Calculated properties

Task: estimate the PET-MAD-S 1.6 (machine-learned potential) result for CsRbSn2I6 (P4/mmm) (at 2 GPa).
Answer: mean atomic volume 43.3 Å3/atom